DFT results

## ScCo3P2 [C2/m]
r2SCAN results
minimum Co–P interatomic distance: 2.11 Å
minimum Sc–P interatomic distance: 2.71 Å

## trigonal TiV2Se4S2 [P3m1, no. 156]
r²SCAN+rVV10 results
minimum Ti–S interatomic distance: 2.44 Å
minimum V–Se interatomic distance: 2.49 Å